First-principles data

| Crystal | Symmetry | Theory | Energy of formation [eV/atom] |
|---|---|---|---|
| Zr5Ga | P4/mmm | DFT-r2SCAN | -0.15 |
| LaRuPdSi2 | I-4m2 | DFT-r2SCAN | -0.91 |